Simulation summary

According to HSE06 on r²SCAN geometries, a Zn atom (bonded to 4 O; 3.23 Å from the defect) at interstitial H (charge -1; as H on metal; nearest metals Zn at 1.7 Å, Zn at 1.9 Å, In at 2.2 Å, Ga at 2.7 Å and Ga at 3.1 Å) in a-InGaZnO4 (cooling rate 3 K/ps) (remark: such values missed their lab check; a learned potential made the glass; usually not the lowest form at this charge; includes a lasting rearrangement of the glass) has a quadrupole coupling C_Q of ⁶⁷Zn of -20.8 MHz. According to HSE06, the Cu_i-N_O complex in α-quartz O2Si (P3_221, no. 154) (charge +1, spin 1/2, about C1 symmetry, nucleus: O with 2 Si at 1.67 to 1.68 Å and 1 Cu at 1.93 Å, 1.93 Å from the atom with the most spin) has a principal ¹⁷O hyperfine value (smallest in size) of -8.70 MHz, a principal ¹⁷O hyperfine value (middle in size) of -8.78 MHz, a principal ¹⁷O hyperfine value (largest in size) of -20.4 MHz and a core-polarization part of the isotropic ¹⁷O hyperfine coupling of 2.15 MHz. According to r²SCAN molecular dynamics, one impact of a neutral 5 eV H atom on Si(100)-(2×1), with one Cl on each dimer atom (incident along the normal, on a line that passes 1.91 Å from Si 1.2 Å below the top and 0.14 Å from Si 2.5 Å below the top, slab at 0 K) (remark: not checked against measurements; one trajectory, not a mean) has a kinetic energy of the reflected H of 4.11 eV, a share of its energy that the reflected H keeps of 82.3 %, an exit angle of the reflected H (from the normal) of 10 degrees and a scattering angle of the reflected H (from its incident direction) of 170 degrees.